Simulation summary

formula  case  theory  remark  result
AlBrI* → AlBr* + I* on Al/Sc-terminated Al₃Sc(111)  -  harmonic transition-state theory on r2SCAN+rVV10//rev-vdW-DF2  the same calculation in rev-vdW-DF2 missed its lab check on barriers  log10 of the forward rate constant in s⁻¹ at 200 °C 12.0; log10 of the forward rate constant in s⁻¹ at 300 °C 12.1; log10 of the forward rate constant in s⁻¹ at 400 °C 12.2; log10 k_b (s⁻¹ per site, unit coverages) at 300 °C 9.5
reaction Ru(cymene)(tmm)* → Ru(cymene)* + tmm* on Ru(0001)  cymene: p-cymene, tmm: trimethylenemethane  harmonic transition-state theory on rev-vdW-DF2  this method missed its lab check on barriers; the path may rise further; only an estimate, as no saddle converged  log10 of the forward rate constant in s⁻¹ at 200 °C 0.4; log10 of the forward rate constant in s⁻¹ at 300 °C 2.6; log10 of the forward rate constant in s⁻¹ at 400 °C 4.2; log10 k_b (s⁻¹ per site, unit coverages) at 300 °C -23.2; log10 of the probability of reaction per surface impingement from the gas at 300 °C -0.2
bond scission in Mo(CO)₃* to give Mo(CO)₂* and CO* on a β-Mo₂N(001) slab terminated by Mo and N atoms  -  harmonic transition-state theory on RPBE//rev-vdW-DF2  the saddle has no imaginary mode on a rigid slab  log10 of the forward rate constant in s⁻¹ at 200 °C 9.1; log10 of the forward rate constant in s⁻¹ at 300 °C 9.8; log10 of the forward rate constant in s⁻¹ at 400 °C 10.2
dissociation of adsorbed SiH into adsorbed H and Si on Rh(211)  -  harmonic transition-state theory on rev-vdW-DF2  this method missed its lab check on barriers  log10 of the forward rate constant in s⁻¹ at 200 °C 13.0; log10 of the forward rate constant in s⁻¹ at 300 °C 13.1; log10 of the forward rate constant in s⁻¹ at 400 °C 13.1; log10 k_b (s⁻¹ per site, unit coverages) at 300 °C 9.6
*IrF₆ + *H → *IrF₅ + *HF on Ir(111)  -  harmonic transition-state theory on RPBE//rev-vdW-DF2  the saddle is only one stage's, and another may be higher; DFT didn't follow the whole path  log10 of the forward rate constant in s⁻¹ at 200 °C, per site at unit coverages 0.3; log10 of the forward rate constant in s⁻¹ at 300 °C, per site at unit coverages 2.5; log10 of the forward rate constant in s⁻¹ at 400 °C, per site at unit coverages 4.0; log10 k_b (s⁻¹ per site, unit coverages) at 300 °C -3.1
reaction Mo(PhEt)2* + O* → Mo(PhEt)* + cyclo[C(CH2CH3)CHCH(O)CHCHCH]* on Mo(111)  PhEt: ethylbenzene  harmonic transition-state theory on optB88-vdW//rev-vdW-DF2  the same calculation in rev-vdW-DF2 missed its lab check on barriers; only an estimate, as no saddle converged  log10 of the forward rate constant in s⁻¹ at 200 °C, per site at unit coverages 11.1; log10 of the forward rate constant in s⁻¹ at 300 °C, per site at unit coverages 11.3; log10 of the forward rate constant in s⁻¹ at 400 °C, per site at unit coverages 11.4; log10 k_b (s⁻¹ per site, unit coverages) at 300 °C -7.8
reaction Ta((CH3)3CN)(N(CH3)2)3* → Ta((CH3)3CN)(N(CH3)2)2* + N(CH3)2* on Al-terminated Al3Ta(110)  -  harmonic transition-state theory on rev-vdW-DF2  this method missed its lab check on barriers  log10 of the forward rate constant in s⁻¹ at 200 °C 7.3; log10 of the forward rate constant in s⁻¹ at 300 °C 8.5; log10 of the forward rate constant in s⁻¹ at 400 °C 9.3; log10 k_b (s⁻¹ per site, unit coverages) at 300 °C 0.9; log10 of the probability of reaction per surface impingement from the gas at 300 °C 0.0
AlClI₂* → AlI₂* + Cl* on Al/Ni-terminated NiAl(110)  -  harmonic transition-state theory on optB88-vdW//rev-vdW-DF2  the same calculation in rev-vdW-DF2 missed its lab check on barriers; a pose with a barely broken bond is lower  log10 of the forward rate constant in s⁻¹ at 200 °C 8.5; log10 of the forward rate constant in s⁻¹ at 300 °C 9.3; log10 of the forward rate constant in s⁻¹ at 400 °C 9.8
the reaction HF* + O* → OH* + F* on Co(0001)  -  harmonic transition-state theory on r2SCAN+rVV10//rev-vdW-DF2  the same calculation in rev-vdW-DF2 missed its lab check on barriers; a lower minimum lies just before the saddle  log10 of the forward rate constant in s⁻¹ at 200 °C, per site at unit coverages 13.0; log10 of the forward rate constant in s⁻¹ at 300 °C, per site at unit coverages 13.1; log10 of the forward rate constant in s⁻¹ at 400 °C, per site at unit coverages 13.1
elementary step SiI₂N(C(CH₃)(NCH₃))(CH₃)* → SiIN(C(CH₃)(NCH₃))(CH₃)* + I* on NiSi(111) with mixed Ni/Si termination  -  harmonic transition-state theory on RPBE//rev-vdW-DF2  -  log10 of the forward rate constant in s⁻¹ at 200 °C 11.1; log10 of the forward rate constant in s⁻¹ at 300 °C 11.3; log10 of the forward rate constant in s⁻¹ at 400 °C 11.5; log10 k_b (s⁻¹ per site, unit coverages) at 300 °C 3.1
the reaction Al(C2H5)* → Al* + C2H5* on Al-terminated Al3Ti(110)  -  harmonic transition-state theory on optB88-vdW//rev-vdW-DF2  the same calculation in rev-vdW-DF2 missed its lab check on barriers  log10 of the forward rate constant in s⁻¹ at 200 °C 1.3; log10 of the forward rate constant in s⁻¹ at 300 °C 3.3; log10 of the forward rate constant in s⁻¹ at 400 °C 4.6; log10 k_b (s⁻¹ per site, unit coverages) at 300 °C 7.4
elementary step CCN* + * → C2* + N* on tetragonal MoSi₂(112) with Si termination  -  harmonic transition-state theory on RPBE//rev-vdW-DF2  a much lower path may exist  log10 of the forward rate constant in s⁻¹ at 200 °C -9.0; log10 of the forward rate constant in s⁻¹ at 300 °C -5.2; log10 of the forward rate constant in s⁻¹ at 400 °C -2.6
*WCl₆ + *Al → *WCl₅ + *AlCl on W(110)  -  harmonic transition-state theory on rev-vdW-DF2  this method missed its lab check on barriers; a lower minimum lies just before the saddle; the saddle is mainly another motion than the bond's breaking; further bonds break past the saddle  log10 of the forward rate constant in s⁻¹ at 200 °C, per site at unit coverages 12.6; log10 of the forward rate constant in s⁻¹ at 300 °C, per site at unit coverages 12.6; log10 of the forward rate constant in s⁻¹ at 400 °C, per site at unit coverages 12.5
the reaction Ti(cyclo[CCHCHCHCH])(CH3)2(Cp)* → Ti(CH3)2(Cp)* + cyclo[CCHCHCHCH]* on Si-terminated C54-TiSi2(111)  -  harmonic transition-state theory on r2SCAN+rVV10//rev-vdW-DF2  the same calculation in rev-vdW-DF2 missed its lab check on barriers; the path may rise further; only an estimate, as no saddle converged  log10 of the forward rate constant in s⁻¹ at 200 °C 2.9; log10 of the forward rate constant in s⁻¹ at 300 °C 4.7; log10 of the forward rate constant in s⁻¹ at 400 °C 5.9
Ta(NH)F₂* → Ta(HF)NF* on the N-terminated ε-TaN(101̄1) surface  -  harmonic transition-state theory on r2SCAN+rVV10//rev-vdW-DF2  the same calculation in rev-vdW-DF2 missed its lab check on barriers  log10 of the forward rate constant in s⁻¹ at 200 °C -10.0; log10 of the forward rate constant in s⁻¹ at 300 °C -5.7; log10 of the forward rate constant in s⁻¹ at 400 °C -2.7; log10 of the reverse rate constant in s⁻¹ at 300 °C 9.5
SiH₃SiH₂* → SiH₃* + SiH₂* on Co/Si-terminated CoSi(100)  -  harmonic transition-state theory on optB88-vdW//rev-vdW-DF2  the same calculation in rev-vdW-DF2 missed its lab check on barriers; the saddle has no imaginary mode on a rigid slab  log10 of the forward rate constant in s⁻¹ at 200 °C 9.0; log10 of the forward rate constant in s⁻¹ at 300 °C 9.6; log10 of the forward rate constant in s⁻¹ at 400 °C 10.1; log10 k_b (s⁻¹ per site, unit coverages) at 300 °C 12.6
the reaction IrF5* + AlH3F* → IrHF5* + AlH2F* on Al/Ir-terminated IrAl(110)  -  harmonic transition-state theory on rev-vdW-DF2  this method missed its lab check on barriers; only an estimate, as no saddle converged  log10 of the forward rate constant in s⁻¹ at 200 °C, per site at unit coverages 0.8; log10 of the forward rate constant in s⁻¹ at 300 °C, per site at unit coverages 2.9; log10 of the forward rate constant in s⁻¹ at 400 °C, per site at unit coverages 4.3
CH₂C(CH₂)O(a) → CH₂C(CH)O(a) + H(a) on the Pt(111) facet  -  harmonic transition-state theory on rev-vdW-DF2  this method missed its lab check on barriers  log10 of the forward rate constant in s⁻¹ at 200 °C 4.5; log10 of the forward rate constant in s⁻¹ at 300 °C 6.1; log10 of the forward rate constant in s⁻¹ at 400 °C 7.2; log10 k_b (s⁻¹ per site, unit coverages) at 300 °C 7.0
reaction between adsorbed Si₃H₈ and one fluorine adatom giving surface-bound SiH₃SiH₂SiH₂ and HF on the Si-terminated (011) face of MnP-structured RhSi (axes chosen so that b < a < c)  -  harmonic transition-state theory on RPBE//rev-vdW-DF2  only an estimate, as no saddle converged  log10 of the forward rate constant in s⁻¹ at 200 °C, per site at unit coverages -2.2; log10 of the forward rate constant in s⁻¹ at 300 °C, per site at unit coverages 0.6; log10 of the forward rate constant in s⁻¹ at 400 °C, per site at unit coverages 2.6; log10 k_b (s⁻¹ per site, unit coverages) at 300 °C 3.8
the reaction Ti(CH3CH(CH3)OH)(CH3CH(CH3)O)3(NH2)* → Ti(CH3CH(CH3)O)3(NH2)* + CH3CH(CH3)OH* on N/Ti-terminated TiN(100)  -  harmonic transition-state theory on optB88-vdW//rev-vdW-DF2  the same calculation in rev-vdW-DF2 missed its lab check on barriers  log10 of the forward rate constant in s⁻¹ at 200 °C 6.9; log10 of the forward rate constant in s⁻¹ at 300 °C 8.1; log10 of the forward rate constant in s⁻¹ at 400 °C 9.0; log10 k_b (s⁻¹ per site, unit coverages) at 300 °C 4.8
CH₃CCCCH₃* → CH₃CC* + CH₃C* on Al-terminated RuAl(100)  -  harmonic transition-state theory on RPBE//rev-vdW-DF2  the saddle has no imaginary mode on a rigid slab  log10 of the forward rate constant in s⁻¹ at 200 °C -3.5; log10 of the forward rate constant in s⁻¹ at 300 °C -0.7; log10 of the forward rate constant in s⁻¹ at 400 °C 1.2; log10 k_b (s⁻¹ per site, unit coverages) at 300 °C 9.6
the reaction SiF2N(CH3)2* → N(CH3)2* + SiF2* on Si-terminated PtSi(011) (axes b < a < c)  -  harmonic transition-state theory on rev-vdW-DF2  this method missed its lab check on barriers  log10 of the forward rate constant in s⁻¹ at 200 °C 6.7; log10 of the forward rate constant in s⁻¹ at 300 °C 7.9; log10 of the forward rate constant in s⁻¹ at 400 °C 8.7; log10 k_b (s⁻¹ per site, unit coverages) at 300 °C 7.8
the reaction CH3C(O)CHC(CH2)O* → CH3CCHC(CH2)O* + O* on Al-terminated θ-CuAl2(001)  -  harmonic transition-state theory on r2SCAN+rVV10//rev-vdW-DF2  the same calculation in rev-vdW-DF2 missed its lab check on barriers  log10 of the forward rate constant in s⁻¹ at 200 °C 10.6; log10 of the forward rate constant in s⁻¹ at 300 °C 11.1; log10 of the forward rate constant in s⁻¹ at 400 °C 11.5; log10 k_b (s⁻¹ per site, unit coverages) at 300 °C 0.2
reaction Ti(CH3)* → Ti* + CH3* on Al-terminated γ-TiAl(110)  -  harmonic transition-state theory on r2SCAN+rVV10//rev-vdW-DF2  the same calculation in rev-vdW-DF2 missed its lab check on barriers; the energy of spin polarization is rev-vdW-DF2's; may be too high, as its change with spin is borrowed; the slab's lower magnetic state isn't used  log10 of the forward rate constant in s⁻¹ at 200 °C 0.8; log10 of the forward rate constant in s⁻¹ at 300 °C 3.0; log10 of the forward rate constant in s⁻¹ at 400 °C 4.6; log10 k_b (s⁻¹ per site, unit coverages) at 300 °C 9.5